tetragonal Cu4 Mg2 Pt1 Rh1 (space group No. 139) by PET-OMat-S (machine-learned potential) => polycrystalline transverse sound velocity 2.466 km s⁻¹, Debye temperature from elastic constants 342.4 K
tetragonal As1 Gd2 O2 (space group No. 139) by HSE06 => polycrystalline transverse sound velocity 1.948 km s⁻¹, Debye temperature from elastic constants 244.3 K
InGaAl2P4 (space group Amm2) by r²SCAN => polycrystalline transverse sound velocity 3.693 km s⁻¹, Debye temperature from elastic constants 438.6 K
orthorhombic Au2 Mo1 Ta3 (space group No. 38) by PBEsol => polycrystalline transverse sound velocity 1.956 km s⁻¹, Debye temperature from elastic constants 255.9 K
Fe2Co3Sn (space group P-3m1) by HSE06 => polycrystalline transverse sound velocity 3.322 km s⁻¹, Debye temperature from elastic constants 468.1 K
cubic Al1 Cu1 Ir2 (space group No. 225) by HSE06 => polycrystalline transverse sound velocity 2.813 km s⁻¹, Debye temperature from elastic constants 396.4 K
Sc6Se5S (space group P-62m) by SevenNet-l3i5 (machine-learned potential) => polycrystalline transverse sound velocity 2.701 km s⁻¹, Debye temperature from elastic constants 329.4 K
Al4PAs2Sb (space group I-4) by PBEsol => polycrystalline transverse sound velocity 3.230 km s⁻¹, Debye temperature from elastic constants 373.0 K